Simulation summary

| formula | space group | functional | interband ε_2 at 0.5 eV | interband ε_2 at 0.75 eV | interband ε_2 at 1 eV | interband ε_2 at 1.25 eV | interband ε_2 at 1.5 eV | interband ε_2 at 2 eV |
|---|---|---|---|---|---|---|---|---|
| tetragonal Y₂Cu₄ZnGe₃ | #115 | r2SCAN | 77 | 42 | 26 | 18 | 14 | 12 |